Computed values

DFT (r2SCAN) run on amorphous Ga-Zn mixed oxide with a molar Ga-to-Zn ratio of 5:1, 13 O atoms (those within 4 Å of the defect) at an O vacancy (charge 0; the missing O was bonded to 3 Ga; nearest metals Ga at 1.4 Å, Ga at 1.5 Å, Ga at 2.1 Å, Ga at 3.2 Å and Ga at 3.3 Å) (remark: not checked against measurements; a learned potential made the glass) finished: initial-state ⟨E_B(defect) − E_B(no defect)⟩ for the O 1s level of the same atoms = 0.10 eV
transition-state theory on r²SCAN on r²SCAN+rVV10 geometries run on porous organosilicate glass (SiCOH) with a CH3:Si ratio of 2:3 (Si27C18O45H54 model), one H2O molecule (remark: the same calculation in r2SCAN+rVV10 missed its lab check on average over such films; the glass is a bond-switching model; uncertain by an order of magnitude or more; a real film may be far more permeable; in some cells one of the path's saddles is unconfirmed, so the barrier may be too low, or a lower path may be missing) finished: log10 of the permeability coefficient in mol/(m·s·Pa) at infinite dilution and 200 °C, median over 5 simulation cells = -12.7, log10 of the permeability coefficient in mol/(m·s·Pa) at infinite dilution and 400 °C, median over 5 simulation cells = -12.8
scalar-relativistic CCSD(T) run on isolated system of one neutral tin atom and one neutral thallium atom, lowest electronic state found, classical scattering by the repulsive part of the potential, by centre-of-mass energy (remark: not checked against measurements) finished: elastic momentum-transfer cross section Q_m at 100 eV = 5.88 Å², elastic momentum-transfer cross section Q_m at 300 eV = 3.92 Å²
optB88-vdW//rev-vdW-DF2 run on Al(N(CH3)2)(Cp)* → Al(Cp)* + N(CH3)2* on Al/Ir-terminated IrAl(110) (remark: the same calculation in rev-vdW-DF2 missed its lab check; the barrier may be far too high, as the path may not begin at the reactant's lowest pose) finished: barrier height from the adsorbed reactant to the transition state = 0.93 eV
optB88-vdW//rev-vdW-DF2 run on the reaction MoO2Br* → MoO2* + Br* on Si-terminated tetragonal MoSi2(112) (remark: the same calculation in rev-vdW-DF2 missed its lab check; the surface itself rearranges) finished: barrier height from the adsorbed reactant to the transition state = 0.20 eV
r²SCAN+rVV10 + harmonic transition-state theory on rescaled rev-vdW-DF2 geometries and vibrations run on inward diffusion of B at the Al/Sc-terminated Al3Sc(111) surface, 1.1 B atoms/nm², from its most stable site on the surface to that up to 2.15 Å deep (remark: not checked against measurements) finished: base-10 logarithm of the rate constant in s⁻¹ at 200 °C = 3.9, base-10 logarithm of the rate constant in s⁻¹ at 300 °C = 5.6, base-10 logarithm of the rate constant in s⁻¹ at 400 °C = 6.8
ωB97M-V/SMD//B3LYP-D4 run on Ga-P bond breaking by HF(aq) in GaP modeled as a Ga(OH)2(H2O)-PH2 cluster, 4 further explicit waters, etchant at 1 mol/L, an alternative to the lowest path found, a path on which the metal first binds the new group (remark: this method missed its lab check; the metal has fewer neighbors than in many solids, so may react far more easily than its film; the metal may hold too few waters; ωB97M-V's barriers on metals are below measured ones) finished: ΔG‡(25 °C, largest rise from reactants or any earlier minimum) = 76.0 kJ mol⁻¹
r²SCAN+rVV10 run on amorphous silicon oxycarbide with 9% C and no H (modelled as Si42C10O64), one HF molecule (remark: not checked against measurements; the glass is a bond-switching model; for the intact gas, which may also react with the glass) finished: solution energy at the most stable site (relative to the free gas, negative if bound, median of 5 cells) = -0.56 eV, zero-point-corrected solution energy at the lowest-energy site (gas-phase reference, negative when bound, median over 5 cells) = -0.49 eV
rev-vdW-DF2 run on HCHO_ads → CH2_ads + O_ads on aluminum-terminated Al3Ti(110) finished: breaking C-O bond distance at the TS = 1.78 angstrom, ν_imag of the transition state (magnitude, slab frozen) = 526 cm⁻¹, net adsorbate charge at the transition state from Bader analysis = -1.82 e, zero-point energy correction to the forward activation energy = -0.08 eV
r²SCAN with semicore states run on a-InGaZnO (In:Ga:Zn = 1:3:2), O atom (bonded to 1 In and 2 Ga at 1.84 to 2.21 Å), defect-free, quenched sample 4 (remark: such values missed their lab check; a learned potential made the glass) finished: ¹⁷O QCC (C_Q) = 5.38 MHz
r²SCAN on r²SCAN+rVV10 geometries run on clean (111) surface of aluminum, C atom (bonded to 3 H and C) of intact adsorbed EtOH, coverage 0.91 per nm² (remark: the hole is probably overscreened in this small cell) finished: Bader atomic charge q(C) in the core-hole final state, hole charge counted = -1.14 e, Bader electrons gained by the adsorbate upon core-hole creation (overestimates the charge transfer) = 0.44
optB88-vdW//rev-vdW-DF2 run on CuAl(110) (C2/m), outer planes as cut: Cu/Cu/Al/Cu at depths of 0.0/0.4/0.6/1.0 Å, axes: 12.1 × 4.1 × 6.9 Å (remark: not checked against measurements) finished: surface formation energy (at mid-range chemical potentials) = 1.66 J/m²
hybrid DFT (HSE06) run on Al2O3/cation-terminated In0.5Ga0.5As(001), O atom (bonded to 4 Al at 1.81 to 1.99 Å; 3.9 Å from the defect's centre; 3.2 Å into the amorphous Al2O3 from the interface) at an O vacancy (charge +2; 5.8 Å into the amorphous Al2O3 from the interface) in a stack (remark: one small model of the interface; the alloy is an ordered stand-in; atoms move off their sites) finished: IAO partial charge on O in the ground state = -0.89 e
transition-state theory on optB88-vdW//r²SCAN+rVV10 run on bare molybdenum(110), tetrakis(dimethylamido)hafnium adsorbed on a full inhibitor layer of (dimethylamino)trimethylsilane (bound by SiMe3(NMe2) → SiC5H14N* + ½ H2; 2.0 per nm²), 1.54 nm² cell, gas at 10 Pa (remark: not checked against measurements; with estimated vibrations) finished: log10 of the equilibrium fractional coverage by the intact molecule at 250 °C, ignoring reactions = -8.6
unimolecular rate theory on r²SCAN-D4//PBE0-D3(BJ) run on gaseous AlHBr2, 10 Pa in 100 Pa of N2 (remark: the same calculation in ωB97M-V missed its lab check on main-group rates) finished: log10 of the total rate of unimolecular breakdown in one step, in s⁻¹, at 100 °C = -22.7, log10 of the total rate of unimolecular breakdown in one step, in s⁻¹, at 200 °C = -15.5, log10 of the total rate of unimolecular breakdown in one step, in s⁻¹, at 300 °C = -10.9, log10 of the total rate of unimolecular breakdown in one step, in s⁻¹, at 400 °C = -7.7, T(k_tot = 0.01 s⁻¹) for one-step unimolecular decomposition = 715 °C
r²SCAN+rVV10 run on M-phase (P21/c) Hf0.5Zr0.5O2 (-111) film with 6 layers of metal ions and vacuum on both sides, Hf and Zr in alternate planes, 2×1 cell, bare (remark: not checked against measurements) finished: average cation Bader charge in cation layer 1 from the surface (averaged over both surfaces) = 2.63 e, average cation Bader charge in cation layer 2 from the surface (averaged over both surfaces) = 2.67 e, average cation Bader charge in cation layer 3 from the surface (averaged over both surfaces) = 2.67 e
ωB97X-D3(BJ) run on gaseous SnCl3(NH2), name: amidotrichlorotin finished: maximum Cl-Sn-N angle = 115 °
ωB97M-V//ωB97X-D3(BJ) run on Se(SH)⁺(g) → Se(g) + SH⁺(g) (remark: not checked against measurements; a ground state's spin is unsure) finished: 0 K dissociation energy = 3.99 eV
DFT (PBEsol) run on (Mg, Ta)-codoped w-AlN with Mg on 4.17% and Ta on 2.08% of cation sites, stress-free, one quasi-random Al45Mg2TaN48 cell (remark: the same calculation in r2SCAN+rVV10 missed its lab check) finished: squared thickness-mode coupling factor k_t² = 8.9 %
LAK on r²SCAN geometries run on a-InGaZnO4 at a low density of 5.53 g/cm³, O atom (neighbours Ga at 1.85 Å (which has 3 O), Zn at 2.04 Å (5 O), Zn at 2.06 Å (4 O), Zn at 2.09 Å (4 O); 2.77 Å from the defect) at an O vacancy (charge +1; the missing O was bonded to 2 In and 1 Ga; nearest metals Ga at 1.9 Å, In at 1.9 Å, In at 2.5 Å, Zn at 3.2 Å and In at 3.5 Å) (remark: a learned potential made the glass; this form is never the stable one in HSE06) finished: N_s↑ − N_s↓ in the atom's PAW sphere = 0.006 electrons, n_p↑ − n_p↓ within the atomic PAW sphere = 0.070 electrons
ωB97M-V/SMD//B3LYP-D4 run on the aqueous cleavage of the Si-C bond of Si(CH2SiH3)(OH)2-CH2SiH3 (a cluster model of SiC or SiCO) by HF, 3 further explicit waters, etchant at 1 mol/L, an alternative to the lowest path found, direct path with no adduct (remark: this method missed its lab check; rough, as a constrained structure stands in for a saddle) finished: ΔG‡(25 °C, largest rise from reactants or any earlier minimum) = 165.9 kJ mol⁻¹
hybrid DFT (HSE06) run on sinoite (disilicon dinitride oxide), boron at the silicon position complexed with a hydrogen interstitial defect, charge -1, spin 1/2, about C1 symmetry, nucleus: O with 2 Si at 1.62 Å, 2.49 Å from the atom with the most spin (remark: this charge is never the stable one) finished: N_p↑ − N_p↓ in the atom's PAW sphere = 0.013 electrons
BEEF-vdW on rescaled rev-vdW-DF2 geometries run on C in place of one Si atom in the top plane of the Ni/Si-terminated NiSi(111) surface, axes b < a < c, C relaxes off the site (remark: the same calculation in rev-vdW-DF2 missed its lab check on pure metals) finished: formation energy of substitutional C at the Si site with respect to CH4(g) − 2 H2(g) and Si(s) = 3.28 eV, E_segr from a like site at 4.9 Å depth to this site (negative if exothermic) = -1.11 eV
optB88-vdW on rev-vdW-DF2 geometries run on bare monoclinic ZrO2(-111), ordered monolayer of the sulfonic acid C12H26O3S (R-SO3H → RSO3* + H*, R = dodecyl, H* on a surface anion), 4.51 molecules per nm², 2 per cell (remark: this kind of calculation missed its lab check; such changes were mostly too negative) finished: surface-dipole contribution to the work function change on coating (vacuum-level step, no band bending) = -0.43 eV